DFT results

Task: estimate the PBE result for the neutral aluminum self-interstitial in gallium aluminum nitride GaAl5N6 (space group Cm) (36 atoms per supercell).
Answer: maximum atomic displacement in the host lattice 1.187 angstrom

Q: What does r2SCAN give for a neutral carbon interstitial in rock-salt ZrN (32 atoms per supercell)?
A: The maximum atomic displacement in the host lattice is 1.372 angstrom.

Q: What does r2SCAN give for a neutral Si interstitial in trigonal BaSi2 (space group P-3m1) (54-atom cell)?
A: The maximum atomic displacement in the host lattice is 0.694 angstrom.

Q: What does PBE give for the neutral phosphorus self-interstitial in Al3Ga2P3As2 (space group Imm2) (30 atoms per supercell)?
A: The maximum atomic displacement in the host lattice is 1.080 angstrom.

Q: What does PBE give for a neutral O interstitial in TaTi3Si4 (space group Pmmm) (32-atom cell)?
A: The maximum atomic displacement in the host lattice is 0.531 angstrom.

Q: What does PBEsol give for a neutral boron interstitial in 4H-Cu (36 atoms per supercell)?
A: The maximum atomic displacement in the host lattice is 0.148 angstrom.

Q: What does r2SCAN give for a neutral Li interstitial in Li (space group Im-3m) (54-atom cell)?
A: The maximum atomic displacement in the host lattice is 1.002 angstrom.

Task: estimate the PBEsol result for a neutral hydrogen interstitial in cubic Y2O3 (space group Ia-3) (40 atoms per supercell).
Answer: maximum atomic displacement in the host lattice 0.307 angstrom

Task: estimate the PBE result for a neutral oxygen vacancy defect (next to 1 Nb) in potassium tantalum niobium oxide K2TaNbO6 (space group P4mm) (30 atoms per supercell).
Answer: maximum atomic displacement in the host lattice 0.229 angstrom

Task: estimate the PBE result for the neutral gallium self-interstitial in yttrium indium gallium oxide YIn2GaO6 (space group R3) (40 atoms per supercell).
Answer: maximum atomic displacement in the host lattice 0.535 angstrom

Q: What does PBEsol give for a neutral B interstitial in HfTiN2 (space group P-6m2) (36-atom cell)?
A: The maximum atomic displacement in the host lattice is 0.577 angstrom.

Q: What does PBE+D3(BJ) give for a neutral fluorine interstitial in Mo2S3Se (space group P3m1) (24 atoms per supercell)?
A: The maximum atomic displacement in the host lattice is 0.199 angstrom.

Q: What does r2SCAN give for a neutral oxygen interstitial in ruthenium carbide RuC2 (space group Pmmn) (24 atoms per supercell)?
A: The maximum atomic displacement in the host lattice is 0.202 angstrom.

Task: estimate the r2SCAN+D3(BJ) result for a neutral H interstitial in 2H-WS2 (space group P63/mmc) (24-atom cell).
Answer: maximum atomic displacement in the host lattice 0.086 angstrom

Q: What does PBEsol give for the neutral tantalum self-interstitial in titanium tantalum carbide TiTaC (space group Imma) (24 atoms per supercell)?
A: The maximum atomic displacement in the host lattice is 0.729 angstrom.

Q: What does r2SCAN give for a neutral helium interstitial in sodium lithium tantalum oxide NaLiTa2O6 (space group R3) (40 atoms per supercell)?
A: The maximum atomic displacement in the host lattice is 0.133 angstrom.